1. W4NbMoGe4Si8 (Amm2): SevenNet-0 (machine-learned potential) bulk modulus 189 GPa
2. SrCd6Zn4 (P-6m2): r2SCAN bulk modulus 58 GPa
3. Hf2CSe (R3m): PET-OMAD-S (machine-learned potential) bulk modulus 159 GPa
4. In3Se3S (R-3m): r2SCAN bulk modulus 55 GPa
5. Cd4AtCl7 (P1): r2SCAN bulk modulus 6 GPa
6. La5YBi2Te4 (C2): PET-OMAD-S (machine-learned potential) bulk modulus 60 GPa
7. Y8Ir6CuAu (I4/mmm): PET-OMat-S (machine-learned potential) bulk modulus 110 GPa
8. Cu2Ag4Au2Al (Cm): EAM (force field) bulk modulus 132 GPa
9. TiCrN (P4/nmm): PBEsol bulk modulus 278 GPa
10. Cs2SnZn2Te4 (C2/m): PBEsol bulk modulus 23 GPa
11. Mn2Fe4CoNiPd4 (Pmm2): PET-OMat-S (machine-learned potential) bulk modulus 114 GPa
12. V3Mn2Fe (P4/mmm): PET-OMat-S (machine-learned potential) bulk modulus 215 GPa
13. Mg2Rh2Zn (P4/mbm): PBEsol bulk modulus 110 GPa
14. Mo2WMn6Si3 (C2/m): PET-OMat-S (machine-learned potential) bulk modulus 261 GPa
15. ordered PbSnTe1.5S0.5 (P4/mmm): SevenNet-0 (machine-learned potential) bulk modulus 46 GPa
16. Al2Ge2O7 (P21/c): rigid-ion Morse (force field) bulk modulus 127 GPa
17. Sc4SiTe3 (I4/mmm): PBEsol bulk modulus 72 GPa
18. TiTaNbRh (F-43m): PBEsol bulk modulus 205 GPa
19. FeGe3 (P-1): MACE-MPA-0 (machine-learned potential) bulk modulus 72 GPa
20. K2CuIrH6 (P-3m1): LDA bulk modulus 31 GPa
21. AlTa2W5 (Pm): MACE-MPA-0 (machine-learned potential) bulk modulus 274 GPa
22. MgCd2CuO4 (Cmmm): SevenNet-0 (machine-learned potential) bulk modulus 135 GPa
23. Ti2NbFe (Cmmm): PBEsol bulk modulus 169 GPa
24. Ni4AgPdSn8 (C2/m): MACE-MPA-0 (machine-learned potential) bulk modulus 81 GPa
25. Ta2SnO6 (C2/m): PBEsol bulk modulus 98 GPa
26. ScHfIr2 (I4/mmm): PBEsol bulk modulus 203 GPa
27. Ti8AgPdZn2 (I4/mmm): PBEsol bulk modulus 132 GPa
28. V2FePt6 (P-62m): PBEsol (remark: not the ground state) bulk modulus 263 GPa
29. ordered In0.5Ga0.5P0.25Sb0.75 (Amm2): PBEsol bulk modulus 51 GPa
30. Sr3AlO (Pm-3m): r2SCAN bulk modulus 43 GPa
31. Sc2VAsO8 (I-4m2): r2SCAN bulk modulus 163 GPa
32. Ni4Au2Sn7 (C2/m): PBEsol bulk modulus 106 GPa